Simulation summary

According to DD-RSH-CAM, interstitial In (In$_\text{i}$) in cubic spinel zinc indate (remark: further charges may be stable) has a (2+/3+) charge transition level above the VBM of 3.94 eV, a (2+/3+) charge transition level below the CBM of 0.24 eV, a (1+/2+) charge transition level above the VBM of 4.07 eV, a (1+/2+) charge transition level below the CBM of 0.11 eV, a (0/1+) charge transition level above the VBM of 4.15 eV and a (0/1+) charge transition level below the CBM of 0.03 eV.